DFT results

Calculations on the band of the bend of OH bonded to Hf and Si (mixed with the Si-O stretch of O bonded to Hf and Si; 2 modes per cell) at the reacting site after the step O-HfBr3* + NH3 → O-HfBr2(NH2)* + HBr (earlier: HfBr4 binds at O-H and loses Br as HBr) on low-cristobalite SiO2(101) (single-silanol coverage: 4.9 nm⁻²) (1.6 nm² cell) with r2SCAN+rVV10 (remark: such values missed their lab check in r2SCAN+rVV10; the product may have lower forms) yield a harmonic vibrational frequency of the band's lowest mode of 1027 cm⁻¹, a harmonic frequency ω of the band's highest-frequency mode of 1052 cm⁻¹, an ω_harm for an E-field along the surface normal of 1051 cm⁻¹ and a harmonic vibrational wavenumber for polarisation in the surface plane of 1029 cm⁻¹.

With r2SCAN+rVV10, we obtain for the band of the bend of SiH bonded to three Si (8 modes per cell) at the reacting site after the step GeCl4(g) → GeCl3* + Cl* (at two bonded surface atoms (bare Si and bare Si)) on Si(110) with adsorbed H covering the rest of the surface (1.3 nm² cell) (remark: the product may have lower forms) a harmonic vibrational frequency of the band's lowest mode of 603 cm⁻¹ and a harmonic frequency ω of the band's highest-frequency mode of 664 cm⁻¹.

Calculations on the band of the bend of OH bonded to two Hf (the lower in wavenumber of 2 such; 2 modes per cell) at the reacting site before the step O-H* + SiCl4 → O-SiCl3* + HCl on hydroxylated monoclinic HfO2(-111), with 2.3 terminal OH and 2.3 bridging OH per nm² (1.3 nm² cell) with r2SCAN+rVV10 (remark: such values missed their lab check in r2SCAN+rVV10) yield a harmonic vibrational frequency of the band's lowest mode of 923 cm⁻¹ and a harmonic frequency ω of the band's highest-frequency mode of 943 cm⁻¹.

Calculations on the band of the umbrella of CH3 bonded to N (mixed with the antisymmetric deformation of CH3 bonded to N; 6 modes per cell) at the reacting site after the step Ge-H* + Hf(NMe2)4 → Ge-Hf(NMe2)3* + HNMe2 on (111) face of germanium with one hydrogen atom chemisorbed on each outermost atom (1.2 nm² cell) with r2SCAN+rVV10 (remark: the product may have lower forms) yield a harmonic vibrational frequency of the band's lowest mode of 1419 cm⁻¹ and a harmonic frequency ω of the band's highest-frequency mode of 1457 cm⁻¹.